Formula; Space group; Case; Theory; Remark; Result
BCaCo₃Cu; P6/mmm; +0.75% biaxial strain in the (0001) plane; PBEsol; -; "density of states N(E) averaged over approximately E_F ± 0.4 eV 1.117 states/eV per atom; spin polarisation of the electronic states near the Fermi level -61.22 %; maximum local spin moment 0.879 μB; strain energy per atom 0.892 meV atom⁻¹; average in-plane stress (tensile positive) 1.392 GPa"
Au₂Co₂O₆Te; C2/m; -; CHGNet 0.3.0 (machine-learned potential); -; V/N 14.3 Å³/atom
CdHfN₂; I4₁/amd; -; r2SCAN; -; bulk modulus K 193 GPa
GeO₄Sr₂; Fddd; -; PBEsol; -; CBM effective mass 0.39 m_e
ordered Ga₀.₅In₀.₅As; Pmc2₁; -; HSE06; -; formation energy -0.40 eV atom⁻¹
ordered Cd₀.₇₅Hg₀.₂₅S; Pmm2; -; HSE06; -; formation energy -0.61 eV atom⁻¹
Ca₃HfO₇Ti; I4mm; -; evGW0@r2SCAN; -; calculated E_g^dir 4.645 eV
Cu₂Se₄Sr; I4₁/a; +1.2% biaxial strain in the (001) plane; PBEsol; -; "strain energy per atom 0.651 meV atom⁻¹; average in-plane stress (tensile positive) 0.267 GPa"
FeMgSe; P3̄m1; -; r2SCAN+D3(BJ); -; formation energy -0.34 eV atom⁻¹
Hf₂S₅SeSn; P3m1; -; PET-OMat-S+D3(BJ) (machine-learned potential); -; "second-order elastic constant C44 12.64 GPa; Poisson's ratio from the Hill-averaged bulk and shear moduli 0.231"
Ti3Te4; C2/m; -; r2SCAN-L; doubtful: it includes the strain energy of another functional's geometry; formation energy -0.79 eV atom⁻¹
BaBiNaS₃; P2₁/m; -; r2SCAN; -; "density 4.761 g/cm^3; mean nearest-neighbor separation 2.770 angstrom; a-axis lattice constant 8.520 angstrom; lattice parameter b 4.278 angstrom; cell parameter along the c axis 9.307 angstrom; lattice parameter β (conventional cell) 106.8 °"
CoIr₂Mo; Cmcm; -; r2SCAN; -; density of states N(E) averaged over approximately E_F ± 0.2 eV 0.831 states/eV per atom
Nb₅Pb; Cmmm; -1% biaxial strain in the (010) plane; r2SCAN; -; V/N 18.7 Å³/atom
Ta3Nb4Ru6; R-3m; -; PET-OMat-S (machine-learned potential); -; "second-order elastic constant C44 52.34 GPa; Poisson's ratio from the Hill-averaged bulk and shear moduli 0.358; isotropic aggregate V_P 5.174 km/s; transverse elastic wave velocity in the polycrystal 2.436 km/s; Debye temperature from elastic constants 321.0 K"
Mn₃TaTi₂; P4/mmm; -; PBEsol; -; formation energy -0.30 eV atom⁻¹
In3AlGa2P3Sb3; P31c; -; HSE06; -; formation energy -0.29 eV atom⁻¹
Ag₆CaLa₂; P6/mmm; -0.8% uniaxial strain along [11-20]; HSE06; -; "density of states N(E) averaged over approximately E_F ± 0.2 eV 0.620 states/eV per atom; strain energy per atom 0.046 meV atom⁻¹; tension-positive uniaxial stress -0.178 GPa"
Al₄MoNi₅; P4/mmm; +1% biaxial strain in the (001) plane; r2SCAN; -; "a-axis lattice constant 2.813 angstrom; cell parameter along the c axis 15.17 angstrom; density 6.882 g/cm^3; mean nearest-neighbor separation 2.481 angstrom; d_min(Ni–first shell) 2.453 angstrom; maximum first-shell bond length around nickel 2.932 angstrom"
AgCs₂F₆Sb; Fm3̄m; -; PBEsol; -; calculated E_g^dir 2.974 eV
Al₄B₂P₅Sb; P3m1; -; PET-OMat-S (machine-learned potential); without LO-TO splitting; highest Γ-point phonon frequency 747 1/cm
Ga₂InN₅Y₂; I4mm; -; PBEsol; -; "strong-absorption onset (α = 10 μm⁻¹) 2.368 eV; reflectance at 589 nm 29.92 %; index of refraction n for 589 nm light 3.378; absorption index k at 589 nm 0.335; index of refraction n for 193 nm light 2.151; absorption index k at 193 nm 1.777"
Tl2GeSe3; P-1; +0.75% biaxial strain in the (001) plane; r2SCAN; -; V/N 30.8 Å³/atom
C₂₀H₁₂F₂N₄O₄; C2/c; +1.5% biaxial strain in the (100) plane; rVV10; -; "strain energy per atom 0.260 meV atom⁻¹; average in-plane stress (tensile positive) 0.321 GPa"